Computed values

With HSE06, we obtain for the zinc–zirconium complex (Zn_Ga–Zr_Ga) in β-gallium oxide (C2/m) (charge +1, spin 1/2, on the Ga site with 4 O at a mean 1.84 Å and the Ga site with 6 O at a mean 2.00 Å, about C1 symmetry, nucleus: Ga with 4 O at 1.81 to 1.90 Å, 1.9 Å from the atom with the most spin) (remark: the isotropic part lacks core polarization) an isotropic hf interaction constant a of ⁶⁹Ga of -61.4 MHz and a b(⁶⁹Ga) (axial hf term, A∥ = a + 2b) of -0.92 MHz. With PBEsol on HSE06 geometries, we obtain for substitutional iridium on the gallium site (Ir_Ga) in hexagonal gallium nitride (charge 0, spin 1, about Cs symmetry, nucleus: Ga with 4 N at 1.93 to 1.96 Å, 3.2 Å from the atom with the most spin) (remark: the isotropic part lacks core polarization) an isotropic hf interaction constant a of ⁶⁹Ga of -11.1 MHz and a b(⁶⁹Ga) (axial hf term, A∥ = a + 2b) of 0.71 MHz. Calculations on Ti on Ga's site in zinc-blende GaAs (F-43m) (charge 0, spin 1/2, about D2d symmetry, nucleus: Ga with 4 As at 2.45 to 2.46 Å, 4.04 Å from the atom with the most spin, mean of 8 alike) with PBEsol on HSE06 geometries (remark: a mean over unlike nuclei or directions; another electronic state than HSE06's; the isotropic part lacks core polarization) yield an isotropic hf interaction constant a of ⁶⁹Ga of 59.3 MHz and a b(⁶⁹Ga) (axial hf term, A∥ = a + 2b) of 0.74 MHz.